r2SCAN+U predicts that CrF8Sr2 [#12] has an electron effective mass m_n* (density of states) of 13 m₀, a conduction-band effective DOS at 300 K of 1.2e+21 per cm³, a splitting between the lowest CB and the next like-spin CB of 2.69 eV, an energy of the opposite-spin conduction band minimum above the CBM of 1.64 eV, a hole effective mass m_p* of 14 m₀ and a m_dh* of 9.9 m₀.